At the HSE06 on r2SCAN geometries level, a Zn atom (bonded to 4 O; 2.83 Å from the defect) at an O vacancy (charge +2; the missing O was bonded to 2 In and 1 Zn; nearest metals In at 2.0 Å, In at 2.1 Å, Zn at 2.8 Å, Zn at 3.5 Å and Ga at 3.6 Å) in amorphous InGaZnO4 (remark: such values missed their lab check; a learned potential made the glass; includes a lasting rearrangement of the glass) shows a quadrupole coupling C_Q of ⁶⁷Zn of 15.2 MHz. According to r2SCAN with semicore states, a Zn atom (bonded to 3 O at 1.85 to 1.93 Å) in amorphous multicomponent oxide with In, Ga and Zn cations in a mole ratio of 1:3:6 (defect-free, quenched sample 2) (remark: such values missed their lab check; a learned potential made the glass) has a quadrupole coupling C_Q of ⁶⁷Zn of 56.7 MHz. At the DFT-r2SCAN level, a Zn atom (bonded to 4 O; 2.78 Å from the defect) at interstitial H (charge -1; as H on metal; nearest metals Zn at 1.6 Å, Zn at 1.7 Å, Zn at 2.2 Å, Zn at 2.8 Å and Zn at 3.2 Å) in amorphous gallium zinc oxide with an atomic Ga:Zn ratio of 1:5 (remark: such values missed their lab check; a learned potential made the glass; usually not the lowest form at this charge; includes a lasting rearrangement of the glass; the sign means little, as η is near 1) shows a quadrupole coupling C_Q of ⁶⁷Zn of 21.0 MHz and a field-gradient asymmetry η of 0.90. At the HSE06 on r2SCAN geometries level, a Zn atom (bonded to 4 O; 3.43 Å from the defect) (the lower in coupling of 2 such) at an O vacancy holding two H (charge 0; as two H on metals; the missing O was bonded to 3 In; nearest metals In at 2.0 Å, In at 2.3 Å, In at 2.8 Å, Zn at 3.5 Å and Zn at 3.6 Å) in amorphous indium zinc oxide with an atomic In:Zn ratio of 1:5 (remark: such values missed their lab check; a learned potential made the glass) shows a quadrupole coupling C_Q of ⁶⁷Zn of 30.3 MHz. According to DFT-r2SCAN, a Zn atom (bonded to 5 O; 3.44 Å from the defect) at an O vacancy holding one H (charge +1; as H on metal; the missing O was bonded to 1 In and 3 Zn; nearest metals In at 1.9 Å, Zn at 2.0 Å, Zn at 2.0 Å, Zn at 2.3 Å and Zn at 3.4 Å) in amorphous indium zinc oxide with an atomic In:Zn ratio of 1:3 (remark: such values missed their lab check; a learned potential made the glass; includes a lasting rearrangement of the glass) has a quadrupole coupling C_Q of ⁶⁷Zn of -14.3 MHz and a field-gradient asymmetry η of 0.64. At the HSE06 on r2SCAN geometries level, a Zn atom (neighbours O at 2.06, 2.07, 2.10 and 2.22 Å; H at 1.72 Å; nearest metal Zn at 3.02 Å; 1.72 Å from the defect) at interstitial H (charge -1; as H on metal; nearest metals Zn at 1.7 Å, In at 2.0 Å, In at 3.0 Å, Zn at 3.1 Å and In at 3.5 Å) in amorphous multicomponent oxide with In, Ga and Zn cations in a mole ratio of 5:1:3 (remark: such values missed their lab check; a learned potential made the glass; usually not the lowest form at this charge; the sign means little, as η is near 1) shows a quadrupole coupling C_Q of ⁶⁷Zn of -16.3 MHz and a field-gradient asymmetry η of 0.99. At the LAK on r2SCAN geometries level, a Zn atom (bonded to 4 O; 3.44 Å from the defect) at interstitial H (charge -1; as a hydroxyl; nearest metals Zn at 2.2 Å, Zn at 2.4 Å, In at 2.6 Å, In at 2.6 Å and In at 2.7 Å) in amorphous In-Zn oxide (In:Zn = 1:1) (remark: such values missed their lab check; a learned potential made the glass; metals trap two of the electrons, and in HSE06 such forms are almost never as stable as charge +1; includes a lasting rearrangement of the glass) shows a quadrupole coupling C_Q of ⁶⁷Zn of 16.5 MHz. At the LAK on r2SCAN geometries level, a Zn atom (bonded to 4 O at 1.87 to 2.16 Å) in amorphous multicomponent oxide with In, Ga and Zn cations in a mole ratio of 2:1:2 (defect-free, quenched sample 2) (remark: such values missed their lab check; a learned potential made the glass) shows a quadrupole coupling C_Q of ⁶⁷Zn of 33.9 MHz. At the LAK on r2SCAN geometries level, a Zn atom (bonded to 4 O at 1.87 to 2.04 Å) in amorphous multicomponent oxide with In, Ga and Zn cations in a mole ratio of 1:3:2 (defect-free, quenched sample 5) (remark: such values missed their lab check; a learned potential made the glass) shows a quadrupole coupling C_Q of ⁶⁷Zn of 26.6 MHz. According to DFT-r2SCAN, a Zn atom (bonded to 4 O; 3.58 Å from the defect) at an O vacancy (charge +2; the missing O was bonded to 3 In and 1 Zn; nearest metals In at 2.3 Å, Zn at 2.5 Å, In at 2.7 Å, In at 3.2 Å and In at 3.3 Å) in amorphous indium zinc oxide with an atomic In:Zn ratio of 1:2 (remark: such values missed their lab check; a learned potential made the glass; the sign means little, as η is near 1) has a quadrupole coupling C_Q of ⁶⁷Zn of -24.0 MHz and a field-gradient asymmetry η of 0.93. According to HSE06 on r2SCAN geometries, a Zn atom (neighbours O at 1.90, 2.02, 2.07 and 2.11 Å; nearest metal In at 3.07 Å; 3.83 Å from the defect) at interstitial H (charge +1; as a hydroxyl; nearest metals Ga at 2.2 Å, Ga at 2.5 Å, Ga at 2.7 Å, In at 2.8 Å and Ga at 3.3 Å) in amorphous In-Ga-Zn oxide (In:Ga:Zn = 2:2:1) (remark: such values missed their lab check; a learned potential made the glass) has a quadrupole coupling C_Q of ⁶⁷Zn of 34.7 MHz and a field-gradient asymmetry η of 0.51. According to HSE06 on r2SCAN geometries, a Zn atom (bonded to 4 O; 3.99 Å from the defect) at interstitial H (charge -1; as a hydroxyl; nearest metals Ga at 2.4 Å, Zn at 2.6 Å, In at 2.8 Å, In at 2.9 Å and Ga at 3.2 Å) in amorphous multicomponent oxide with In, Ga and Zn cations in a mole ratio of 1:4:1 (remark: such values missed their lab check; a learned potential made the glass; metals trap two of the electrons, and in HSE06 such forms are almost never as stable as charge +1) has a quadrupole coupling C_Q of ⁶⁷Zn of 33.8 MHz. According to LAK on r2SCAN geometries, a Zn atom (bonded to 4 O; 2.41 Å from the defect) at an O vacancy holding one H (charge +1; as H on metal; the missing O was bonded to 2 In and 2 Zn; nearest metals Zn at 1.9 Å, In at 2.0 Å, In at 2.2 Å, Zn at 2.4 Å and Zn at 3.0 Å) in amorphous multicomponent oxide with In, Ga and Zn cations in a mole ratio of 5:1:6 (remark: such values missed their lab check; a learned potential made the glass) has a quadrupole coupling C_Q of ⁶⁷Zn of 45.4 MHz. According to LAK on r2SCAN geometries, a Zn atom (bonded to 4 O; 3.04 Å from the defect) at an O vacancy holding one H (charge +1; as H on metal; the missing O was bonded to 1 Ga and 3 Zn; nearest metals Ga at 1.8 Å, Zn at 1.9 Å, Zn at 2.4 Å, Zn at 3.0 Å and Zn at 3.2 Å) in amorphous gallium zinc oxide with an atomic Ga:Zn ratio of 1:2 (remark: such values missed their lab check; a learned potential made the glass) has a quadrupole coupling C_Q of ⁶⁷Zn of -27.0 MHz. At the HSE06 on r2SCAN geometries level, a Zn atom (bonded to 4 O; 2.02 Å from the defect) at an O vacancy (charge +2; the missing O was bonded to 2 In and 1 Zn; nearest metals In at 1.9 Å, Zn at 2.0 Å, In at 2.2 Å, In at 3.0 Å and In at 3.2 Å) in amorphous In-Zn oxide (In:Zn = 5:1) (remark: such values missed their lab check; a learned potential made the glass; the structure isn't a minimum in HSE06) shows a quadrupole coupling C_Q of ⁶⁷Zn of -26.2 MHz. According to HSE06 on r2SCAN geometries, a Zn atom (bonded to 4 O and 1 H; to 4 O without the defect; 2.17 Å from the defect) at an O vacancy holding two H (charge 0; as two H on metals; the missing O was bonded to 3 In; nearest metals In at 1.9 Å, In at 2.2 Å, In at 2.3 Å, Zn at 2.9 Å and Zn at 3.2 Å) in amorphous In-Ga-Zn oxide (In:Ga:Zn = 4:2:3) (remark: such values missed their lab check; a learned potential made the glass) has a quadrupole coupling C_Q of ⁶⁷Zn of 24.4 MHz. According to HSE06 on r2SCAN geometries, a Zn atom (bonded to 5 O; 3.62 Å from the defect) at an O vacancy holding one H (charge +1; as H on metal; the missing O was bonded to 2 In and 1 Ga; nearest metals In at 2.0 Å, In at 2.1 Å, Ga at 3.0 Å, In at 3.3 Å and Zn at 3.3 Å) in amorphous multicomponent oxide with In, Ga and Zn cations in a mole ratio of 1:2:1 (remark: such values missed their lab check; a learned potential made the glass) has a quadrupole coupling C_Q of ⁶⁷Zn of -27.3 MHz. According to HSE06 on r2SCAN geometries, a Zn atom (bonded to 4 O; 3.07 Å from the defect) at interstitial H (charge -1; as H on metal; nearest metals Zn at 1.7 Å, In at 2.0 Å, Zn at 2.5 Å, Ga at 3.1 Å and Zn at 3.1 Å) in amorphous In-Ga-Zn oxide (In:Ga:Zn = 1:1:2) (remark: such values missed their lab check; a learned potential made the glass; usually not the lowest form at this charge) has a quadrupole coupling C_Q of ⁶⁷Zn of 26.1 MHz. According to HSE06 on r2SCAN geometries, a Zn atom (bonded to 4 O at 1.87 to 1.97 Å) in amorphous gallium zinc oxide with an atomic Ga:Zn ratio of 1:1 (defect-free, quenched sample 1) (remark: such values missed their lab check; a learned potential made the glass) has a quadrupole coupling C_Q of ⁶⁷Zn of -19.8 MHz. At the HSE06 on r2SCAN geometries level, a Zn atom (bonded to 5 O; 3.31 Å from the defect) at an O vacancy holding one H (charge +1; as H on metal; the missing O was bonded to 1 In, 1 Ga and 2 Zn; nearest metals Ga at 1.9 Å, Zn at 2.0 Å, In at 2.5 Å, Zn at 2.6 Å and Zn at 3.3 Å) in amorphous multicomponent oxide with In, Ga and Zn cations in a mole ratio of 1:1:4 (remark: such values missed their lab check; a learned potential made the glass) shows a quadrupole coupling C_Q of ⁶⁷Zn of 26.6 MHz.